{"compound": "monoclinic WOSCl", "space_group": "C2", "system": "start: r²SCAN", "method": "G₀W₀@r²SCAN", "G0W0-corrected r2SCAN minimum direct band gap [eV]": 1.98, "lowest direct bandgap relative to the fundamental bandgap (one-shot GW from r2SCAN) [eV]": 0.09}
{"compound": "rhombohedral CsNa4PbSb", "space_group": "R3m", "method": "r2SCAN", "calculated density [g/cm^3]": 3.71, "energy relative to the most stable decomposition products [meV/atom]": 137, "cohesive energy per atom [eV/atom]": 1.80, "density of states at the Fermi level [per eV per atom]": 0.36}